Experimentally, Ta2AlC (P63/mmc) has a density of 11.46 g/cm³. When 211 MAX phase Ta2AlC is calculated with r2SCAN, the ρ is 11.69 g cm⁻³, the signed distance to the hull of all other phases (positive above) is 6 meV atom⁻¹, the E_coh per atom is 7.34 eV per atom and the total DOS at the Fermi energy is 0.31 per eV per atom.
When monoclinic NaCa12Sn4SbTe18 [Cm] is calculated with r2SCAN, the ρ is 4.80 g cm⁻³, the signed distance to the hull of all other phases (positive above) is 17 meV atom⁻¹ and the E_coh per atom is 3.68 eV per atom.
When hexagonal Ba3Cu4Si2 [P-62m] is calculated with r2SCAN, the ρ is 5.30 g cm⁻³, the E_coh per atom is 3.65 eV per atom and the total DOS at the Fermi energy is 0.349 per eV per atom.
We ran r2SCAN on Li3Ca9Nd3Mg34Zn9 [R3m] and found that its ρ is 2.70 g cm⁻³, its signed distance to the hull of all other phases (positive above) is 29 meV atom⁻¹ and its total DOS at the Fermi energy is 0.51 per eV per atom.